DFT results

HSE06 gives tetragonal PtMgCaGe2 (I-4m2, #119) an electronic density of states near the Fermi level (within about 0.2 eV) of 0.241 states/eV per atom, a G_Hill of 47.87 GPa, a Young's modulus (Voigt–Reuss–Hill average) of 120.9 GPa, a C11 of 136.1 GPa, a C12 of 43.14 GPa and a C13 of 59.86 GPa.

MACE-MPA-0 (machine-learned potential) gives tetragonal TiYSe (P4/nmm, #129) a lowest q = 0 optical phonon frequency ν_opt (minus sign if imaginary) of 61.51 1/cm.